Cs2Se2O7 in P2_1, No. 4; r²SCAN; total magnetic moment per atom 0.00 μB/atom
L12 Ni3Pd; r²SCAN; cell volume per atom 11.7 A^3/atom
SmScRu2Si2 in P4/nmm, No. 129; r²SCAN (remark: 4f levels left out); calculated band gap 0.00 eV
MgNb2B2 in P4/mbm, No. 127; r²SCAN; modulus of rigidity (G) 133.7 GPa; Young's modulus E 322 GPa
Be9Al2SiC7 in R3m, No. 160; HSE06; calculated min. direct gap 2.84 eV
CaCrO3 in Pnma; r2SCAN+U; compression modulus 195 GPa [experimental value: bulk modulus 189 GPa (perovskite, 298 K, high-pressure x-ray diffraction)]
Pd4H3 in Pm-3m, No. 221; LDA; modulus of rigidity (G) 54 GPa; Young's modulus E 150 GPa
K3NiPt5 in P-3m1; r²SCAN; formation enthalpy -0.18 eV atom⁻¹